Calculated properties

Within HSE06, Zr migration by the interstitial mechanism in CdTe (F-43m) (zinc-blende, charge +4) is found to have a migration barrier for 3D diffusion of 1.66 eV.